Calculated properties

Ba$_3$Zn$_4$Ge$_2$ [C2/m, No. 12], neutral interstitial boron atom, 27 atoms per supercell, pure elements as reference | PBEsol | formation energy 1.75 eV
NaN$_3$ [R$\bar{3}$m, No. 166], neutral interstitial oxygen atom, in the nitrogen-rich limit, using a cell of 32 atoms | PBEsol | formation energy 0.44 eV
TiMo$_3$S$_7$Se [Pm, No. 6], neutral sulfur-on-molybdenum antisite defect (next to 5 S and 1 Se), 24 atoms per supercell, pure elements as reference | r2SCAN (remark: doubtful: it includes the strain energy of another functional's geometry) | formation energy 5.96 eV
TaMo$_2$N$_3$ [P$\bar{3}$1m, No. 162], neutral missing nitrogen atom, 36 atoms per supercell, pure elements as reference | TM (remark: doubtful: it includes the strain energy of another functional's geometry) | formation energy 2.30 eV
V$_6$FeIr [Pm$\bar{3}$, No. 200], neutral iridium-on-iron antisite defect, 32 atoms per supercell, pure elements as reference | r2SCAN (remark: doubtful: the reference from which the result counts may be unsound) | formation energy -2.05 eV
InGeS$_3$, neutral germanium-on-sulfur antisite defect (site 3 of 3) in a sheet, 30 atoms per supercell, pure elements as reference | r²SCAN+D3(BJ)-ATM | formation energy 2.51 eV
TiTaAlC [P-6m2], neutral Ne interstitial, 32-atom cell, from the pure elements | PBEsol | formation energy 5.33 eV
Pt2AgTe3 [P-3m1], neutral Te interstitial, 36-atom cell, from the pure elements | LDA (remark: doubtful: it includes the strain energy of another functional's geometry) | formation energy -0.55 eV